DFT results

| formula | case | theory | remark | photon energy at which the O K-edge absorption cross section first reaches 0.25 Mb [eV] | spectral centroid E_c of the oxygen K-edge absorption in the range 528 to 548 eV [eV] | E_peak (O K-edge XAS, peak 1 of 4) [eV] | O K-edge absorption peak energy (2nd of 4 peaks) [eV] | O K-edge XAS peak energy E_peak (3rd of 4) [eV] | O K-edge XAS peak position (4th of 4 peaks) [eV] |
|---|---|---|---|---|---|---|---|---|---|
| amorphous InGaZnO4 | O atom (neighbours Zn at 1.89 Å (which has 4 O), Zn at 1.91 Å (4 O), In at 2.11 Å (6 O)), defect-free, quenched sample 4, 1 eV broadening, energy scale calibrated to ZnO's measured peak | r2SCAN with half a core hole | such values missed their lab check; a learned potential made the glass | 531.36 | 538.41 | 535.7 | 540.4 | 543.8 | 547.0 |